First-principles data

1. wurtzite GaAs (P63mc), (10-10) surface, 13.8 Å film: bond-order (force field) surface energy γ 0.94 J/m^2; vs measured: GaAs (F-43m): surface energy = 0.87 J/m² ((110) face, fracture energy, fracture experiments)
2. titanium nitride, (110) surface plane, 7.4 Å thick: revPBE surface energy γ 2.65 J/m^2
3. AlSc<sub>2</sub>N<sub>3</sub> (I4/mmm), (001) surface plane, 19.6 Å thick: MACE-MPA-0 (machine-learned potential) surface energy γ 1.09 J/m^2
4. lithium scandate (P4<sub>1</sub>2<sub>1</sub>2), (001) surface plane, 8.2 Å thick: rigid-ion Morse (force field) surface energy γ 1.32 J/m^2
5. niobium phosphide (I4<sub>1</sub>md), (110) surface plane, 5.9 Å thick: MS2 (remark: doubtful: it includes the strain energy of another functional's geometry) surface energy γ 2.35 J/m^2
6. thallium gallium telluride (I4/mcm), (101) surface plane, 5.3 Å thick: PET-OMat-S (machine-learned potential) (remark: doubtful) surface energy γ 0.08 J/m^2
7. CrNb<sub>2</sub>CN<sub>2</sub> (Immm), (001) surface plane, 18.4 Å thick: GGA-PBE (remark: doubtful: it includes the strain energy of another functional's geometry) surface energy γ 1.66 J/m^2
8. ScAgCdAl (F-43m), (110) surface plane, 7.0 Å thick: GGA-PBEsol surface energy γ 1.15 J/m^2
9. wurtzite cadmium telluride (P6<sub>3</sub>mc), (10-10) surface plane, 4.0 Å thick: MS2 (remark: doubtful: it includes the strain energy of another functional's geometry) surface energy γ 0.22 J/m^2
10. ordered NiGe<sub>0.5</sub>Si<sub>0.5</sub> (Pmc2<sub>1</sub>), (010) surface plane, 5.6 Å thick: GGA-PBEsol (remark: doubtful: it includes the strain energy of another functional's geometry) surface energy γ 2.41 J/m^2
11. D019 Mg<sub>3</sub>Sn, (0001) surface plane, 13.0 Å thick: GGA-PBEsol surface energy γ 0.56 J/m^2
12. In<sub>3</sub>PAsSb (Cm), (010) surface plane, 6.6 Å thick: r²SCAN surface energy γ 0.58 J/m^2